Calculated properties

Sc$_3$SbSTe$_5$ (space group R3m, No. 160) / HSE06+D3(BJ) / calculated bandgap 0.7 eV
In$_4$BAs$_3$Sb$_2$ (space group R3m, No. 160), +1% biaxial strain in the (11-20) plane / DFT-r2SCAN / calculated bandgap 0.0 eV
SbSeBr (antimony selenobromide) (space group P6$_3$mc, No. 186) / r²SCAN+D3(BJ) / calculated bandgap 1.1 eV [experiment: SbSeBr (SbSI type, Pnma): band gap = 1.84 eV]
Ag$_2$Nb$_2$SeS$_5$ (space group Cm, No. 8) / DFT-r2SCAN / calculated bandgap 0.0 eV